Formula & Space group & Theory & Magnetic moment per atom [μ_B/atom] \\
\hline
CdI2 & R-3m & HSE06+D3 & 0.00 \\